Simulation summary

rutile GeO2 (P42/mnm, no. 136), hydrogen-for-oxygen substitution, substitution level 1/16; MACE-MPA-0 (machine-learned potential); energy of substitution: 3.63 eV
K7NbAs4 (Pmn21), Sr substituting for K (3-fold site), 1 in 14; r2SCAN+D3(BJ)-ATM (remark: doubtful: it includes the strain energy of another functional's geometry); energy of substitution: 0.04 eV
SiN2 (Pa-3), As substituting for Si, 1 in 8; r²SCAN (remark: doubtful); energy of substitution: 6.10 eV
CsCl-type FeSi, tin-for-silicon substitution, substitution level 1/16; r2SCAN+rVV10; energy of substitution: 3.26 eV